Simulation summary

| compound | theory | remark | hopping activation energy along the base of the step [eV] | interlayer hopping barrier E$_{a}$, upper step edge → lower terrace [eV] | E$_{ES}$ (hopping), descent saddle relative to terrace saddle [eV] |
|---|---|---|---|---|---|
| single Co adatom at a triangular-microfacet step edge (B step) on the (0001) face of Zr | GGA-PBEsol | the same calculation in r2SCAN+rVV10 missed its lab check on barriers; functionals disagree on its spin | 0.029 | 1.303 | 0.911 |